formula  space group  system  theory  remark  result
PbBi2Se4  R-3m  (0001) surface  r²SCAN+rVV10  -  surface energy σ 0.15 J m-2
Y5Se3  Pnma  -  r²SCAN  -  volume 24.3 Å^3/atom
Au4Ge2La  Cmmm  (131) surface plane  r²SCAN  -  molecular NH3 adsorption energy (DFT, r2SCAN) -1.05 eV
BiDySe3  Pnma  -  r²SCAN+rVV10  -  density 7.74 g/cm3; signed distance to the hull of all other phases (positive above) 56 meV atom⁻¹
FeGeTa  Pnma  -  r²SCAN+rVV10  -  density 11.90 g/cm3; signed distance to the hull of all other phases (positive above) -21 meV atom⁻¹; cohesive energy 6.07 eV atom⁻¹; density of states at the Fermi level 0.45 per eV per atom
Al4LaMg8  I4/mmm  (112) surface plane  r²SCAN  -  electron work function 3.64 eV
MgBeSe2  I-42d  -  r²SCAN  -  magnetic moment per atom 0.00 μ_B/atom
Rb2SeTe2Ti  P-1  -  r²SCAN+rVV10  -  shear modulus μ 6 GPa; modulus of elasticity in tension 17 GPa
BiK3Te3  P213  -  r²SCAN  -  bulk modulus K 12 GPa
BiCaFS2  P4/nmm  hydrogen interstitial  the study of a defect (r²SCAN+rVV10, against HSE06's band edges)  -  ΔEf of the defect at midgap under optimal growth conditions for its formation 0.67 eV
CePtSi2  Cmcm  (111) surface plane  r²SCAN  -  surface energy σ 1.37 J m-2
Co5InSc12  Immm  -  r²SCAN  -  volume 19.5 Å^3/atom
In3IrNi5Pb3  Pmm2  -  r²SCAN  -  density 10.98 g/cm3; signed distance to the hull of all other phases (positive above) 58 meV atom⁻¹; cohesive energy 3.88 eV atom⁻¹; density of states at the Fermi level 0.53 per eV per atom
CoPt3Sc4  Pmmm  neutral cobalt vacancy  r²SCAN  -  vacancy-induced change in total magnetic moment 2.06 Bohr magnetons
PtTi2  I4/mmm  -  r²SCAN  -  ΔEf -0.76 eV atom⁻¹
Zn2GeSe4  I-42m  -  G0W0 with spin-orbit coupling  -  calculated bandgap energy 2.76 eV
GdSn2Zn  P4/nmm  -  r²SCAN  -  magnetic moment per atom 0.00 μ_B/atom
Dy4S3Se  P63/mmc  -  r²SCAN  4f moments left out  magnetic moment per atom 0.00 μ_B/atom
Ba4Nb14O23  Cmmm  interstitial C  r²SCAN  -  binding energy of a single interstitial C atom 0.31 eV; V(host + one C atom) − V(host) 6.3 Å³; change in the cell's net magnetic moment due to a single carbon interstitial 0.00 Bohr magnetons
zircon-type scandium vanadate  -  iron-on-vanadium substitution  the study of a defect (r²SCAN, against HSE06's band edges)  -  ΔEf of the defect at midgap under optimal growth conditions for its formation 2.10 eV
Ag16Cd8O32RhSi7  P1  -  r²SCAN  -  density 6.64 g/cm3; signed distance to the hull of all other phases (positive above) 96 meV atom⁻¹; cohesive energy 4.21 eV atom⁻¹
Ga8OsPd16Zr7  Fm-3m  -  r²SCAN  -  density 9.87 g/cm3; signed distance to the hull of all other phases (positive above) 140 meV atom⁻¹; cohesive energy 4.88 eV atom⁻¹; density of states at the Fermi level 0.65 per eV per atom
GeSb2Sr5  Pnma  -  r²SCAN+rVV10  -  ΔEf -1.06 eV atom⁻¹
LiO4SiY  P21/c  -  HSE06  -  magnetic moment per atom 0.00 μ_B/atom